According to PBEsol + a Boltzmann size-effect model, C14 YOs<sub>2</sub> ((10-10) top surface, current in that plane and perpendicular to [-12-10], single crystal with fully diffuse surfaces) (remark: not checked against measurements; its bulk resistivity comes from a calculation that missed its lab check; the phonons aren't converged; the lattice has imaginary phonons at 295 K in one or more functionals; the mean free path is too short for Boltzmann transport to be reliable) has a ρ(295 K) of a square wire, w = h = 5 nm of 55.6 micro-ohm cm, a ρ(295 K) of a square wire, w = h = 10 nm of 51.6 micro-ohm cm and a ρ(295 K) of a square wire, w = h = 20 nm of 49.7 micro-ohm cm.